First-principles data

## TiTaMo2 (space group Cmcm)
HSE03 results
computed bandgap energy: 0.00 eV

## (100)-oriented Pt4Cu3Sn surface (space group I4/mmm), 4.0 Å film
HSE06 results
computed bandgap energy: 0.00 eV

## HfTi2C2N (space group I4mm)
PBEsol results
density of states within about 0.4 eV of the Fermi energy: 0.260 states/eV per atom

## (11-20)-oriented Zn5SSe3Te surface (space group R3m), 8.0 Å film
PBEsol+D3(BJ) results
remark: doubtful: it includes the strain energy of another functional's geometry
γ_surf: 0.65 J/m2

## Ge8SiC (space group Imm2)
r²SCAN+rVV10 results
density of states within about 0.4 eV of the Fermi energy: 0.071 states/eV per atom

## (010)-oriented CuGe2P3 surface (space group Imm2), 11.3 Å film
r²SCAN+rVV10 results
computed bandgap energy: 0.00 eV
observed: bulk CuGe2P3 (phase not stated): band gap 0.9 eV (298 K)

## CdPo (space group F-43m)
r²SCAN results
computed bandgap energy: 0.00 eV

## TaCrGe (space group P-62m)
MACE-MPA-0 (machine-learned potential) results
E_form: -0.22 eV atom⁻¹

## (101)-oriented Ti4MoN4 surface (space group I4/m), 10.7 Å film
r²SCAN results
γ_surf: 2.68 J/m2

## BaSrSnO4 (space group Cmc21)
SevenNet-l3i5 (machine-learned potential) results
mean atomic volume: 16.3 Å³/atom

## Hf6B3N2 (space group C2/m)
r²SCAN results
E_form: -1.12 eV atom⁻¹

## Lu2Au2In (space group P4/mbm), Cd_Au, 1 in 12
HSE06 results
density of states within about 0.4 eV of the Fermi energy: 0.460 states/eV per atom

## Rh7Co2 (space group P-31m)
optB86b-vdW results
remark: not the ground state
density of states within about 0.2 eV of the Fermi energy: 1.546 states/eV per atom
degree of spin polarisation around E_F: 6.58 %
maximum atom-resolved spin moment: 1.623 μ_B

## Fr2Se, thin film exposing the (110) face, about 15 Å thick, with Rb for the outermost Fr
PBEsol results
mean nearest-neighbour distance: 3.522 Å
vertical height h between the lowest and highest atoms: 11.48 Å
substituent–host NN distance in the slab: 3.475 Å

## AgAl7 (space group R-3m), neutral V_Al (site 2 of 4), 32-atom cell
HSE06 results
density of states within about 0.4 eV of the Fermi energy: 0.330 states/eV per atom

## (100)-oriented YPd2Sn2 surface (space group P4/nmm), 6.6 Å film
PBEsol results
density of states within about 0.2 eV of the Fermi energy: 0.669 states/eV per atom

## Y2Pt2In (space group P4/mbm)
SCAN+rVV10 results
remark: doubtful
density of states within about 0.2 eV of the Fermi energy: 0.515 states/eV per atom

## Rb5AgAs2 (space group R-3m)
PBEsol results
remark: without LO-TO splitting
highest phonon wavenumber at q = 0 (without LO–TO splitting): 208 cm^-1

## Mg3HgSe2Te2 (space group Amm2)
PBEsol results
E_form: -0.79 eV atom⁻¹

## chalcostibite CuSbS2 (space group Pnma), Ti_Cu, 25% Ti
MS1 results
remark: doubtful
cell spin magnetic moment: 0.425 μ_B
maximum atom-resolved spin moment: 0.333 μ_B

## NbRhAu (space group I4mm)
mBEEF results
remark: doubtful: it includes the strain energy of another functional's geometry
E_form: -0.41 eV atom⁻¹

## (110)-oriented MgCuP surface (space group F-43m), 8.2 Å film
optB88-vdW results
remark: doubtful: it includes the strain energy of another functional's geometry
γ_surf: 0.96 J/m2

## SrCu2O4 (space group I41/a), Pt_Cu, 1 in 8
DD-RSH-CAM results
remark: doubtful
computed widest band gap in the vicinity of the Fermi level: 1.438 eV

## (110)-oriented ZnCN2 surface (space group I-42d), 6.2 Å film
r²SCAN results
remark: doubtful: the cells may differ in a second way, such as a distortion that only some of them made, so their differences needn't come from the stated change
electron affinity: 2.50 eV

## (110)-oriented Nb2Ni2GeSi surface (space group Pmc21), 9.8 Å film
HSE12s results
density of states within about 0.2 eV of the Fermi energy: 0.461 states/eV per atom

## Ba6NiAu (space group P-31c)
MACE-MPA-0 (machine-learned potential) results
mean atomic volume: 51.0 Å³/atom

## InGaAl4P6 (space group P1)
r²SCAN results
mean atomic volume: 21.2 Å³/atom

## Ta (space group Im-3m), Hf substituting for Ta, 1 in 32
r²SCAN results
density of states within about 0.4 eV of the Fermi energy: 1.273 states/eV per atom

## In5AlSb6 (space group P-4m2), neutral V_Sb (site 3 of 3), 24-atom cell, from the pure elements
r²SCAN+SOC results
remark: doubtful: it includes the strain energy of another functional's geometry
formation energy: 2.75 eV

## Mg2La3In (space group C2/m), Sn_In, 1 in 4
r²SCAN+SOC results
remark: doubtful: it includes the strain energy of another functional's geometry
ΔE_sub: -0.53 eV

## Re3P4 (space group P-1), neutral V_P (next to 5 Re), 35-atom cell, Re-rich
PET-OMat-S (machine-learned potential) results
formation energy: 2.23 eV

## AgZnPO4 (space group I-4)
PBEsol results
remark: without LO-TO splitting
highest phonon wavenumber at q = 0 (without LO–TO splitting): 993 cm^-1